Calculated properties

According to DFT-r2SCAN, an O atom (bonded to 2 In and 2 Ga; 2.80 Å from the defect) at interstitial H (charge +1; as a hydroxyl; nearest metals Zn at 2.4 Å, In at 2.6 Å, In at 2.7 Å, In at 2.8 Å and In at 2.8 Å) in amorphous InGaZnO₄ quenched at 3 K/ps (remark: such values missed their lab check; a learned potential made the glass) has a quadrupole coupling C_Q of ¹⁷O of -1.47 MHz and a field-gradient asymmetry η of 0.18.